{"compound": "monoclinic NbWSi4(100) surface", "space_group": "C2/m", "system": "4.0 Å slab", "method": "r²SCAN", "D(E) averaged from about 0.2 eV below to about 0.2 eV above E_F [states/eV per atom]": 0.776}